Calculated properties

Hf2SnSTe4Se in P1
functional: rev-vdW-DF2
remark: doubtful: it includes the strain energy of another functional's geometry
ΔE_mix vs. Cm Hf2SnSSe5 and Cm Hf2SnSTe5: 9.424 meV/atom

Hf2SnSTe3Se2 in P1
functional: rVV10
remark: doubtful: the cell and its end members may not have kept one structure
ΔE_mix vs. Cm Hf2SnSSe5 and Cm Hf2SnSTe5: 9.355 meV/atom